Calculations on Y4ScAs5 (I4/m) with BLYP yield a density of states within about 0.2 eV of the Fermi energy of 0.110 states/eV per atom.